- Sr8RhAu2 [C2/m], (010) surface, 9.6 Å film: r2SCAN+SOC surface energy 0.41 J/m²